Calculated properties

At the r2SCAN level, a Ga atom (bonded to 4 O; 3.44 Å from the defect) at interstitial H (charge -1; as a hydroxyl; nearest metals Ga at 2.4 Å, Zn at 2.5 Å, Zn at 2.5 Å, Ga at 2.6 Å and Ga at 2.7 Å) in amorphous ternary oxide containing gallium and zinc in a mole ratio of 5 to 1 (remark: such values missed their lab check; a learned potential made the glass; metals trap two of the electrons; includes a lasting rearrangement of the glass) shows a ⁷¹Ga quadrupole coupling constant (C_Q) of -13.5 MHz and an asymmetry parameter η of the electric field gradient tensor of 0.47.
According to r2SCAN, Au on Zn's site in MgZnO2 (space group Pmc21) (an ordered alloy) (remark: this charge state isn't settled) has a Bader charge on Au for defect charge state q = +1 of 0.89 e.
At the r²SCAN on HSE06 geometries level, a sulfur substitutional on nitrogen paired with a hafnium substitutional on aluminum ($\mathrm{S_{N}}$–$\mathrm{Hf_{Al}}$) in wurtzite aluminum nitride (charge 0, spin 1, about C3v symmetry, nucleus: Al with 4 N at 1.84 to 1.91 Å, 3.2 Å from the atom with the most spin, mean of 6 alike) shows a net unpaired spin inside the atomic Voronoi polyhedron of 0.031 electrons.
According to RPBE on r²SCAN geometries, one impact of a neutral 25 eV Ar atom on GaN(0001) with 0.75 ML Cl (three per four top-layer Ga atoms) (normal incidence, impact parameter 1.42 Å to Cl (1.8 Å above the top) and 0.16 Å to Ga (0.1 Å below the top), slab at 0 K) (remark: not checked against measurements; one trajectory, not a mean; too near zero to tell its sign) has a lasting change in total energy on going from the undisturbed target and free incident particle to the relaxed target plus any departed particles at rest of 0.02 eV.